DFT results

- NaBa2H5 in I4mm: DFT (r2SCAN) density 3.62 g/cm3, signed distance to the hull of all other phases (positive above) 52 meV per atom, cohesive energy 2.60 eV/atom
- PbMg2I6 in P-31m, #162: a fit to the RPA's screening (on r2SCAN's bands) reciprocal screening length 1.14 Å⁻¹